First-principles data

ScIn4GaN6 (C2/m)
functional: MACE-MPA-0 (machine-learned potential)
lowest q = 0 optical phonon frequency ν_opt (minus sign if imaginary): 28.24 cm-1

paraelectric lithium tantalate, -2.25% uniaxial strain along [1-100]
functional: PBEsol
lowest q = 0 optical phonon frequency ν_opt (minus sign if imaginary): -175.1 cm-1